Within r2SCAN+D3(BJ), CsSbP<sub>2</sub>O<sub>8</sub> (space group No. 147) is found to have a calculated widest DOS gap near the Fermi level E<sub>F</sub> of 4.164 eV and a calculated electronic gap between occupied and empty levels of 4.164 eV.
Within HSE03, ordered In<sub>0.25</sub>Ga<sub>0.75</sub>S (space group No. 156) is found to have a calculated widest DOS gap near the Fermi level E<sub>F</sub> of 1.964 eV and a calculated electronic gap between occupied and empty levels of 1.964 eV.
Within LAK, a neutral Li<sub>i</sub> center in ordered Mg<sub>0.8</sub>Cd<sub>0.2</sub>S (space group No. 8) (supercell of 30 atoms) (remark: doubtful: the moment doesn't fit the electron count, so bands are partly filled on this k-mesh) is found to have a calculated widest DOS gap near the Fermi level E<sub>F</sub> of 2.812 eV and a calculated electronic gap between occupied and empty levels of 0.000 eV.
Within r2SCAN+D3(BJ), an As<sub>Te</sub> center in Sb<sub>2</sub>Se<sub>2</sub>Te (space group No. 160) (1 in every 7 substituted) is found to have a calculated widest DOS gap near the Fermi level E<sub>F</sub> of 0.367 eV and a calculated electronic gap between occupied and empty levels of 0.000 eV.
Within HSE03, an Ag<sub>Hf</sub> center in TiHf<sub>2</sub>O<sub>6</sub> (space group No. 21) (25% Ag doping) is found to have a calculated widest DOS gap near the Fermi level E<sub>F</sub> of 2.502 eV, a calculated electronic gap between occupied and empty levels of 0.375 eV, a total spin moment per cell of 1 Bohr magnetons and a maximum spin magnetic moment on a single atom of 0.315 Bohr magnetons.
Within GGA-PBEsol, a neutral Li<sub>Zn</sub> center in Li<sub>4</sub>Zn<sub>4</sub>As<sub>3</sub>P (space group No. 215) (supercell of 24 atoms) is found to have a calculated widest DOS gap near the Fermi level E<sub>F</sub> of 0.933 eV and a calculated electronic gap between occupied and empty levels of 0.000 eV.
Within GGA-PBE, an Al<sub>Si</sub> center (site 1 of 2) in HfZrSi<sub>2</sub>O<sub>8</sub> (space group No. 119) (25% Al doping) is found to have a calculated widest DOS gap near the Fermi level E<sub>F</sub> of 4.926 eV and a calculated electronic gap between occupied and empty levels of 0.000 eV.
A neutral Zn vacancy in a sheet of ZnGeCl6 (32-atom cell) was studied in HSE03, where its calculated widest DOS gap near the Fermi level E<sub>F</sub> equals 3.058 eV, its calculated electronic gap between occupied and empty levels equals 0.235 eV, its total spin moment per cell equals 2 Bohr magnetons and its maximum spin magnetic moment on a single atom equals 0.222 Bohr magnetons.
A neutral O vacancy (site 9 of 10) in kyanite (Al2SiO5) (space group P-1) (32-atom cell) was studied in r²SCAN, where its calculated widest DOS gap near the Fermi level E<sub>F</sub> equals 4.820 eV and its calculated electronic gap between occupied and empty levels equals 4.820 eV. As measured, undoped Al2SiO5 (kyanite, P-1) has a band gap of 9.4 eV (300 K, normal-incidence specular reflectance).
A Cd<sub>Al</sub> center (site 4 of 4) in ordered AlSe<sub>0.75</sub>S<sub>0.25</sub> (space group No. 156) (1 in every 16 substituted) was studied in r2SCAN+D3(BJ), where its calculated widest DOS gap near the Fermi level E<sub>F</sub> equals 1.074 eV and its calculated electronic gap between occupied and empty levels equals 0.000 eV.
Within HSE06, a neutral Va<sub>Nb</sub> center in ferroelectric LiNbO<sub>3</sub> (space group No. 161) (supercell of 40 atoms) (remark: doubtful: the run may have ended in a false, metastable or unconverged electronic or spin state) is found to have a calculated widest DOS gap near the Fermi level E<sub>F</sub> of 1.627 eV, a calculated electronic gap between occupied and empty levels of 0.118 eV, a total spin moment per cell of 1 Bohr magnetons and a maximum spin magnetic moment on a single atom of 0.532 Bohr magnetons. Experimentally, LiNbO3 (R3c) has an optical gap of 3.9 eV (single crystal, 298 K, approximate, absorption edge near 320 nm, undoped, unreduced).
ordered Sc<sub>0.5</sub>In<sub>0.5</sub>N (space group No. 59) was studied in GGA-PBE, where its calculated widest DOS gap near the Fermi level E<sub>F</sub> equals 1.656 eV and its calculated electronic gap between occupied and empty levels equals 1.656 eV.